formula  space group  method  theoretical excess of the least direct gap over the band gap in GLLB-SC [eV]
fluorite-type SrCl2  Fm-3m  GLLB-SC  0.20
CdReCO6  P-1  GLLB-SC  0.08